{"formula": "Mg3CdTe4", "sg": "P-43m", "case": "iron substitutional on cadmium (Fe_Cd), an ordered alloy", "xc": "r²SCAN+rVV10", "distance from the Fe atom to its nearest neighbour, Te (charge 0) [Å]": 2.68, "displacement of the Fe atom from the lattice site (charge 0) [Å]": 0.01, "distance from the Fe atom to its nearest neighbour, Te (charge -1) [Å]": 2.66, "displacement of the Fe atom from the lattice site (charge -1) [Å]": 0.01}